DFT results

At the DFT (r2SCAN) level, B2 CoGa (Pm3̄m) shows a volumetric mass density of 9.17 g/cm^3, an energy relative to competing phases of -13 meV/atom, a cohesive energy of 3.97 eV atom⁻¹ and a total DOS at the Fermi energy of 0.31 per eV per atom. According to DFT (r2SCAN), BiGaTeO6 (P312) has a volumetric mass density of 7.21 g/cm^3, an energy relative to competing phases of -26 meV/atom and a cohesive energy of 4.19 eV atom⁻¹. According to r2SCAN+rVV10, WC-type ZrTe has a volumetric mass density of 7.57 g/cm^3, an energy relative to competing phases of -52 meV/atom, a cohesive energy of 5.32 eV atom⁻¹ and a total DOS at the Fermi energy of 0.12 per eV per atom. At the DFT (r2SCAN) level, CsHgHF₆ (Cm) shows a volumetric mass density of 5.05 g/cm^3, an energy relative to competing phases of -16 meV/atom and a cohesive energy of 2.68 eV atom⁻¹.